Computed values

- Pb2S3 in P21/c, No. 14, at 2 GPa: HSE calculated band-gap energy 1.8 eV
- Pd3AuIn5Sn3 in Cm, No. 8: SevenNet-0 (machine-learned potential) Voigt–Reuss–Hill shear modulus 12.41 GPa, Hill Young's modulus E_H 34.99 GPa, Poisson's ratio (Voigt–Reuss–Hill average) 0.410, longitudinal wave speed c_L in a polycrystal 3.078 km s⁻¹, transverse acoustic velocity v_T in polycrystalline form 1.204 km s⁻¹, Debye temperature from elastic constants 142.1 K